First-principles data

At the PBEsol level, Ti4Al2BiSb (Pmmm) ((1+1) SL) (remark: doubtful: it includes the strain energy of another functional's geometry) shows a formation energy of -0.2 eV per atom.